bare W(110), bis(tert-butylimido)bis(dimethylamido)molybdenum adsorbed, 1.48 nm² cell / RPBE//r²SCAN+rVV10 (remark: not checked against measurements) / E$_{ads}$ of the molecule (negative = bound) -0.54 eV
amorphous HfO2 with 6.7 OH per nm², reaction O-H* + Hf(NMe2)4 → O-Hf(NMe2)3* + HNMe2 (Hf(NMe2)4 = tetrakis(dimethylamido)hafnium) at a full inhibitor layer of ethanethiol (bound by EtSH + OH* → C2H5S* + H2O; 3.3 per nm²), less one molecule per cell,, 1.19 nm² cell, gas at 10 Pa / transition-state theory on optB88-vdW//r²SCAN+rVV10 (remark: not checked against measurements; an unconfirmed saddle; one patch of a glass that a learned potential made; with estimated vibrations) / lg(k/s⁻¹) for the reaction starting from the adsorbed state, 250 °C 10.6 / log10 of the backward rate constant (s⁻¹) at 250 °C 11.8 / log10 of the reaction probability per impingement at T = 250 °C 0.0
SiO2 on 4H-SiC(1-100), O atom (bonded to 2 Si at 1.64 to 1.65 Å with an angle of 127°; 5.4 Å into the amorphous SiO2 from the interface) in a stack / HSE06 ΔSCF (remark: atoms' shifts narrowly missed their lab check; one small model of the interface) / O 1s BE shift (reference: mean peak position inside the amorphous SiO$_2$ film) -0.06 eV
a-In–Ga–Zn–O with cation ratio In:Ga:Zn = 1:1:2, O atom (bonded to 2 Ga and 1 Zn; 2.69 Å from the defect) at interstitial H (charge -1; as a hydroxyl; nearest metals Ga at 2.4 Å, In at 2.6 Å, Zn at 2.9 Å, Ga at 3.1 Å and Ga at 3.3 Å) / HSE06 on r²SCAN geometries (remark: such values missed their lab check; a learned potential made the glass; metals trap two of the electrons, and in HSE06 such forms are almost never as stable as charge +1; includes a lasting rearrangement of the glass) / ¹⁷O C_Q -5.00 MHz
gas-phase reaction InF3(py) → InF3 + pyridine, py: pyridine / PBE0-D3(BJ) / reactant In-N distance to the leaving group 2.232 Å / total Wiberg-Mayer bond order to the leaving ligand 0.41 / inverse compliance constant of the breaking bond 124 N/m / Q$_{Bader}$(L), L = leaving ligand, reactant geometry 0.17 e / electronic dissociation energy with fragments kept at their geometries in the reactant 177 kJ/mol
clean (111) facet of Cu, reaction C5H7O2* + H2 → Hacac + H* at a full inhibitor layer of acetylacetone (enol) (bound by Hacac → C5H7O2* + ½ H2; 2.7 per nm²), 1.48 nm² of surface per supercell / rev-vdW-DF2//r²SCAN+rVV10 (remark: r2SCAN+rVV10 missed its lab check on layers' densities and losses) / transition-state level, with the zero of energy at the separated reactants 0.52 eV / max ΔE‡ from a minimum on the path 0.46 eV / energy of the adsorbed products relative to the separated reactants 0.03 eV / ΔE$_{rxn}$ (separated reactants → separated products) 0.32 eV / energy of desorption of the volatile product 0.30 eV
alpha-gallium oxide (No. 167), sodium interstitial (Na$_{i}$), Δμ$_i$ = 0 for all elements, relative to the elemental phases / r²SCAN with HSE06 band edges (remark: a lower state may be missing; not checked against measurements) / defect formation energy at mid-gap 0.46 eV / ground-state defect charge for E$_F$ − E$_V$ = E$_g$/2 1 e
gas-phase dissociation Hf(CF3)Cl3⁺ (rearranged) → HfCl3 + CF3⁺ / ωB97M-V//ωB97X-D3(BJ) (remark: not checked against measurements) / dissociation energy at 0 K 2.32 eV
an isolated pair of neutral Li and Ge atoms, lowest electronic state found, relative to the separate atoms / scalar-relativistic Hartree-Fock (remark: not checked against measurements) / interatomic potential energy U(r) at r = 0.07 Å 11632.5 eV / interatomic potential energy U(r) at r = 0.1 Å 6808.6 eV / interatomic potential energy U(r) at r = 0.125 Å 4743.7 eV / interatomic potential energy U(r) at r = 0.15 Å 3449.2 eV / interatomic potential energy U(r) at r = 0.2 Å 1967.0 eV / interatomic potential energy U(r) at r = 0.25 Å 1209.9 eV
a-Si$_3$N$_4$ surface at coverages of 4.3 nm⁻² for F and 4.3 nm⁻² for NH, MoCl5 adsorbed, 1.16 nm² of surface per supercell / optB88-vdW//r²SCAN+rVV10 (remark: not checked against measurements; one patch of a glass that a learned potential made; the slab has a lower form) / E$_{ads}$ of the molecule (negative = bound) -1.02 eV
the aqueous cleavage of the Si-O bond of Si(OH)3-OH by HO2⁻ (keeping its O-O bond), 3 further explicit waters, etchant at 1 mol/L, associative path / ωB97M-V/SMD//B3LYP-D4 (remark: this method missed its lab check) / in vacuo electronic energy contribution to the free energy of activation at 25 °C 72.6 kJ/mol / contribution of implicit solvation to the free energy of activation at 25 °C -5.7 kJ/mol / ZPE correction to the activation free energy at 25 °C -7.8 kJ/mol / thermal enthalpy contribution to the Gibbs free energy of activation at 25 °C -0.2 kJ/mol / entropic contribution (−TΔS‡) to the Gibbs free energy of activation at 25 °C 0.5 kJ/mol
c-ZrO$_2$ (111) slab in vacuum (Fm-3m, 5 cation layers), with 4 adsorbed H$_2$O per face in a 45 Å² surface unit cell / one-shot HSE06 on r²SCAN+rVV10 orbitals and geometries (remark: not checked against measurements; the film left that phase as it relaxed, and what it became depends on the search; sensitive to the arrangement of H; the k-mesh can miss a band edge) / E$_{vac}$ − E$_{VBM}$ averaged over both surfaces 6.75 eV / electron affinity referenced to the mean vacuum level of the two surfaces 0.93 eV / calculated energy band gap (counting any surface states) 5.82 eV
4H-silicon carbide, vanadium at the carbon position, polytype 4H, cubic-like (k) C position, uncharged defect, 3 unpaired e⁻, V displaced on relaxation to an interstitial-like position next to the vacated site / PBEsol (remark: from a small supercell, whose images affect the defect strongly) / interatomic distance from V to its 3rd nearest Si among the neighbours of V and of its original site 2.21 Å / stretching constant k(V–Si) for the 3rd nearest Si among atoms neighboring V or its starting site 13.3 eV/Å² / V–Si distance (4th nearest Si among the neighbors of V and of its original site) 2.91 Å / radial force constant for the 4th shortest V–Si contact (counting Si atoms neighbouring V or its unrelaxed site) -1.5 eV/Å²
Si(100)-(2×1), with one H on each dimer atom, reaction Si-H* + SiH2I2 → Si-SiH2I* + HI, 1.18 nm² cell, gas at 10 Pa / transition-state theory on ωB97M-V//r²SCAN+rVV10 (remark: r2SCAN+rVV10 missed its lab check on sticking probabilities; an upper limit; other bonds change too; the saddle may be that of another motion; with estimated vibrations) / lg(k/s⁻¹) for the reaction starting from the adsorbed state, 250 °C -3.2
the reaction CH3C(CH3)NC* → CH3C(CH2)NC* + H* on Ni/Si-terminated NiSi(111) precovered with 13.0 Si per nm², 1.16 nm² cell / rev-vdW-DF2 (remark: this method missed its lab check on clean surfaces' barriers) / energy barrier for the surface reaction from the adsorbed initial state 0.84 eV / E$_{TS}$(covered) − E$_{TS}$(clean), both relative to the gas phase 0.06 eV
gaseous GeCl2Br⁻, singlet, anion of: bromodichlorogermyl radical / ωB97X-D3(BJ) / harmonic vibrational frequency of mode 1 of 6 (ascending order) 103 1/cm / harmonic vibrational frequency of mode 2 of 6 (ascending order) 112 1/cm / harmonic vibrational frequency of mode 3 of 6 (ascending order) 148 1/cm / harmonic vibrational frequency of mode 4 of 6 (ascending order) 237 1/cm / harmonic vibrational frequency of mode 5 of 6 (ascending order) 310 1/cm / harmonic vibrational frequency of mode 6 of 6 (ascending order) 339 1/cm
removal of one neutral bromine atom from LaCl$_2$Br⁺ in vacuum to leave LaCl$_2$⁺ / ωB97M-V//ωB97X-D3(BJ) (remark: not checked against measurements) / dissociation energy at 0 K 0.79 eV
gas-phase protonolysis TS for MoO$_2$Br$_2$ + N$_2$H$_4$ → MoO$_2$(NH$_2$NH)Br + HBr, reaction step 1 of 2 on the singlet potential energy surface / ωB97X-D3(BJ) / scissile Mo–Br bond distance 3.89 Å / Mayer bond order of the Mo–Br bond broken in the reaction 0.06 / scissile H–N bond distance 1.08 Å / Mayer bond order of the H–N bond broken in the reaction 0.77 / Mo–N separation for the bond created by the reaction 2.11 Å / bond order (Mayer) of the Mo–N bond formed on going from reactants to products 1.10
amorphous SiO2 with 4.1 OH per nm², reaction O-H* + O-AlCl2* → (O)2AlCl* + HCl (later ligand exchange; following O-H* + AlCl3 → O-AlCl2* + HCl; the grafted Al is bonded to one O and one OH of the surface), 1.45 nm² cell / r²SCAN+rVV10 (remark: one patch of a glass that a learned potential made) / zero-point correction to the activation barrier -0.09 eV
H_i near the o-Hf$_{0.5}$Zr$_{0.5}$O$_2$(100)/a-SiO$_2$ interface, 4.1 Å into the orthorhombic Hf0.5Zr0.5O2 from interface 2, bonded to 1 O at charge +1, bonded to 1 Hf + 2 Zr at charge -1 / r2SCAN (remark: one site in one model; its depth differs with its charge; the same calculation in HSE06 missed its lab check) / trap energy above the o-Hf$_{0.5}$Zr$_{0.5}$O$_2$ valence band maximum, +1/-1 transition 3.38 eV
gaseous SiF3(NHMe), name: trifluoro(methylamino)silane / PBE0-D3(BJ)//ωB97X-D3(BJ) (remark: not checked against measurements; the ion is at best metastable) / VDE (anion) 1.82 eV
free-standing pristine h-BN monolayer with one Mo adatom / r²SCAN+rVV10 (remark: this method missed its lab check) / E$_{bind}$ at the most favourable binding site, free-atom reference, positive when bound 0.25 eV / energy at the top of the pass-through barrier, relative to the atom far from the sheet 5.56 eV / formation energy at the most stable site, referenced to bulk Mo 5.74 eV / relative energy of the pass-through transition state (zero: Mo atom in its bulk) 11.55 eV
gaseous AlMe2(nPr), name: dimethyl(propyl)aluminium / binary-encounter-Bethe (BEB) theory on Hartree-Fock orbitals with an ωB97M-V threshold (remark: not checked against measurements) / total electron ionization (EI) cross-section maximum 17.4 Å² / peak position of the electron-impact ionization cross section 70 eV
amorphous indium-gallium oxide (1:1 In:Ga), In atom (neighbours O at 2.08, 2.18, 2.20, 2.31 and 2.34 Å; H at 1.81 Å; nearest metal Ga at 3.10 Å; 1.81 Å from the defect) at an O vacancy holding one H (charge +1; as H on metal; the missing O was bonded to 3 In; nearest metals In at 2.0 Å, In at 2.2 Å, In at 2.5 Å, Ga at 3.4 Å and In at 3.4 Å) / LAK on r²SCAN geometries (remark: such values missed their lab check, which had only other elements; a learned potential made the glass) / ¹¹⁵In C_Q -203 MHz / η$_Q$ 0.54